DFT results

Ca8Ag2Al (C2/m) was studied in r2SCAN, where its formation energy equals -0.1 eV per atom.
C₁₀H₇F₃N₂O₂S (P1̄) was studied in r2SCAN+rVV10, where its mean Bader basin volume (C) equals 9.6 Å³, its mean Bader basin volume (H) equals 6.0 Å³, its mean Bader basin volume (O) equals 18.2 Å³, its mean Bader basin volume (N) equals 13.0 Å³, its mean Bader basin volume (S) equals 5.4 Å³ and its mean Bader basin volume (F) equals 15.1 Å³.
Within r2SCAN, LaZn4Ga2 (Cmmm) is found to have an electrons per atom (filled shells, La 5d) of 2.5, a band centre from the Fermi level (filled shells, La 5d) of -2.44 eV, an electrons per atom (filled shells, La 4f) of 0.2, a band centre from the Fermi level (filled shells, La 4f) of -1.54 eV, an electrons per atom (filled shells, Zn 3d) of 10 and a band centre from the Fermi level (filled shells, Zn 3d) of -7.81 eV.
Within r2SCAN, Ni₂Cu₃Al₃ intermetallic (P6̄2m) is found to have a formation energy of -0.4 eV per atom.
rubidium cerium oxide (Rb₅CeO₄) (Cmmm) was studied in r2SCAN+rVV10, where its unscreened plasma energy of free electrons equals 1.18 eV, its least unscreened plasma energy over polarisations equals 0.29 eV, its lowest plasmon equals 1.11 eV, its interband onset equals 2.92 eV, its width of clear window above plasmon equals 1.81 eV and its sunlight absorbed by an opaque piece equals 83 %.
VMn₂Pd₉ intermetallic (P4/mmm) was studied in r2SCAN, where its site moments (V) equals -1.66 μB and its site moments (Mn) equals 4.16 μB.
Within r2SCAN, LaTiIr₂Ga intermetallic (I4̄m2) is found to have a mean interband ε2 from 800 to 2500 nm of 35.
Within r2SCAN+U, cesium scandium vanadium fluoride (CsScVF₆) (Imma) is found to have an energy above hull of 0.0 meV/atom and a density of 3.68 g/cm³.
Y₃Ni₈Al intermetallic (R3m) was studied in r2SCAN, where its volume equals 14 Å³ per atom.
KC₃O₄N₃ (C2/m) was studied in r2SCAN, where its electron density of states mass equals 2.1 m_e, its effective density of conduction states at 300 K equals 7.7e+19 per cm³, its distance to the next conduction band equals 0.60 eV, its hole mass equals 1.3 m_e, its hole density of states mass equals 1.3 m_e and its effective density of valence states at 300 K equals 3.8e+19 per cm³.
MnPd3Ga2 (P4/mmm) was studied in r2SCAN, where its field gradient Vzz (Mn) equals -0.78 ×10²¹ V/m², its field gradient's asymmetry (Mn) equals 0.00, its quadrupole coupling size (Mn) equals 6.25 MHz, its highest NQR line (Mn) equals 1.88 MHz, its field gradient Vzz (Ga) equals -1.16 ×10²¹ V/m² and its field gradient's asymmetry (Ga) equals 0.00.
Ba₂AuGa intermetallic (R3m) was studied in r2SCAN+rVV10, where its reflectance (450 nm) equals 48 %, its reflectance (550 nm) equals 56 %, its reflectance (633 nm) equals 60 % and its reflectance (650 nm) equals 60 %.
Within r2SCAN, yttrium tantalum ruthenium silicide (Y₂TaRuSi₂) (P4̄m2) is found to have a sizes of spin moments (with spin-orbit coupling, Y) of 0.16 μB.
Cm6ReO12 (R-3) was studied in r2SCAN, where its electron mass (in the ab plane) equals 25 m_e and its electron mass (along c) equals 34 m_e.
sodium scandium indium iodide (Na₂ScInI₆) (R3) was studied in r2SCAN+rVV10, where its mean Bader charge (Na) equals 0.87 e, its mean Bader charge (Sc) equals 1.81 e, its mean Bader charge (In) equals 0.65 e and its mean Bader charge (I) equals -0.70 e.
Sr5Si3H (I4/mcm) was studied in r2SCAN, where its plasma frequency equals 1.02 eV, its rms Fermi velocity equals 1.60 ×10⁵ m/s, its resistivity times mean free path equals 81.7 ×10⁻¹⁶ Ω m², its lowest plasma frequency equals 0.92 eV, its highest plasma frequency equals 1.20 eV and its resistivity times mean free path along best axis equals 56.1 ×10⁻¹⁶ Ω m².